First-principles data

GaAlNAs in R3m | DFT-PBE | N(E) within ~0.2 eV of EF: 0.148 states/eV per atom | mean Fermi velocity ⟨vF⟩: 4.146 10⁵ m/s